kagome metal KV₃Sb₅; HISS; density of states within about 0.4 eV of the Fermi energy: 0.425 states/eV per atom